Compound, Space group, Functional, Work function Φ [eV]
ErZrRu2 (110) surface, Fm-3m, r2SCAN+U, 3.91